Simulation summary

1. TiNa4P2O9 (Cmme): DFT-LDA calculated energy band gap 2.74 eV
2. CdNiY2Mg (Cmmm): optB86b-vdW calculated energy band gap 0.00 eV